crystal  symmetry  functional  result
Fe4SnSi3  R3  PBEsol  magnetization M 0.5 μ_B/atom
Fe4 La7 Ni12  I-42m  PBE  formation energy from the elements -0.2 eV per atom